First-principles data

We ran r2SCAN+rVV10 on Pb<sub>2</sub>S<sub>3</sub>Tl<sub>2</sub> [C2/c] and found that its magnetic moment per atom is 0.00 μB/atom.

We ran r2SCAN+U on F<sub>7</sub>LiMgV [C222<sub>1</sub>] (remark: the magnetic order is undecided) and found that its magnetic moment per atom is 0.00 μB/atom.

We ran DFT-HSE06 on Li<sub>3</sub>S<sub>4</sub>Sb [P-43m] and found that its magnetic moment per atom is 0.00 μB/atom.

We ran r2SCAN+U on F<sub>6</sub>Mn<sub>2</sub>Ni [P2/m] and found that its magnetic moment per atom is 0.89 μB/atom.

We ran DFT-PBE on HfO<sub>7</sub>Ta<sub>2</sub> [Aem2] and found that its magnetic moment per atom is 0.00 μB/atom.

We ran DFT-PBE on PbPd<sub>2</sub>Y<sub>2</sub> [P4/mbm] and found that its magnetic moment per atom is 0.00 μB/atom.

We ran DFT-r2SCAN on Ba<sub>7</sub>NaNd<sub>4</sub>Zn<sub>24</sub> [Cm] (remark: 4f moments left out) and found that its magnetic moment per atom is 0.00 μB/atom.

We ran DFT-PBE on CaIrSn<sub>3</sub> [P3<sub>1</sub>21] and found that its magnetic moment per atom is 0.00 μB/atom.

When C<sub>7</sub>Ir<sub>3</sub>Mn<sub>2</sub>N<sub>7</sub> [Cm] is calculated with DFT-r2SCAN, the magnetic moment per atom is 0.00 μB/atom.

We ran LAK on Be<sub>2</sub>MgP<sub>2</sub> [P-3m1] and found that its magnetic moment per atom is 0.00 μB/atom.

We ran r2SCAN+U on Mn<sub>4</sub>Ni<sub>3</sub>O<sub>8</sub> [R-3m] and found that its magnetic moment per atom is 0.40 μB/atom.

We ran HSEsol on NaTe<sub>2</sub>Tl [I4/mcm] and found that its magnetic moment per atom is 0.00 μB/atom.

We ran DFT-r2SCAN on Br<sub>6</sub>Li<sub>3</sub>Sc [C2/m] and found that its magnetic moment per atom is 0.00 μB/atom.

We ran r2SCAN+rVV10 on Cs2LiLuCl6 [Fm-3m] and found that its magnetic moment per atom is 0.00 μB/atom.

We ran DFT-r2SCAN on Au<sub>3</sub>Cs<sub>3</sub>Sb<sub>2</sub> [Cmme] and found that its magnetic moment per atom is 0.00 μB/atom.

We ran DFT-PBE on Cs2RbBiF6 [Fm-3m] and found that its magnetic moment per atom is 0.00 μB/atom.